First-principles data

Within r²SCAN+rVV10, ScNaGe2S6 in C2/c, #15 is found to have a magnetic moment of 0.0 μB per atom.

LaGa3O6 in R3 was studied in r²SCAN, where its atomic volume equals 14 Å^3/atom.

Ir5BaB3 in Fmmm, #69 was studied in r²SCAN, where its density equals 13.48 g/cm³, its energy above the convex hull of competing phases equals 23 meV/atom, its crystal binding energy relative to isolated atoms equals 6.64 eV/atom and its electronic density of states at the Fermi level N(E_F) equals 0.38 per eV per atom.

FeSbTe in P21/c, #14 was studied in r²SCAN, where its enthalpy of formation equals 0.0 eV/atom.

CaTaWC in Amm2 was studied in r²SCAN, where its maximum on-site magnetic moment equals 0.07 μ_B, its J_s equals 0.01 T, its abs(P(E_F)) equals 8 % and its lowest energy among non-FM spin configurations, referenced to FM equals 60 meV per magnetic atom.

Within PBEsol+DMFT at 600 K with a fixed double counting, paramagnetic, AlCr2Ti2C3 in P63/mmc, #194 (double counting: fixed, bands: pbesol, kelvin: 600) is found to have an E_g (DMFT, paramagnetic) of 0.0 eV, a DMFT mass enhancement of 1.90, a DMFT-calculated electronic heat capacity coefficient per f.u. of 21.7 mJ/(mol K²), a largest screened local moment along one axis from paramagnetic DMFT of 0.90 μ_B and a maximum DMFT instantaneous local moment √⟨m_z²⟩ of 2.13 μ_B.

Within r²SCAN, La5Fe2Nb2Si2N7 in I4/mmm is found to have a maximum on-site magnetic moment of 2.53 μ_B, a J_s of 0.00 T, an abs(P(E_F)) of 0.00 % and a lowest energy among non-FM spin configurations, referenced to FM of -112 meV per magnetic atom.

Mn2ZnCs2TeF6 in C2221, #20 was studied in r²SCAN, where its magnetic moment equals 0.0 μB per atom.

Within r²SCAN, TiZrGe2N5 in P21/m, #11 is found to have an enthalpy of formation of -0.9 eV/atom.

HfMoO4 in P21/c was studied in r²SCAN+U, where its theoretical direct band gap equals 1.19 eV.

Within r²SCAN, InRbGeCl6 in P-1, #2 is found to have a density of 3.02 g/cm³, an energy above the convex hull of competing phases of 12 meV/atom and a crystal binding energy relative to isolated atoms of 3.10 eV/atom.

Within r²SCAN+rVV10, CuMgNiCoSe4 in P-6m2 is found to have a magnetic moment of 0.0 μB per atom.